| Compound | Symmetry | System | Method | Bader charge of the Ta atom (defect charge +2) [e] | Bader charge of the Ta atom (defect charge +1) [e] | Bader charge of the Ta atom (defect charge 0) [e] | Bader charge of the Ta atom (defect charge -1) [e] | Bader charge of the Ta atom (defect charge -2) [e] | Bader charge of the Ta atom (defect charge -3) [e] |
|---|---|---|---|---|---|---|---|---|---|
| Si2CN4 | Aea2 | Ta on C's site | r2SCAN | 2.51 | 2.42 | 2.40 | 2.41 | 2.41 | 2.37 |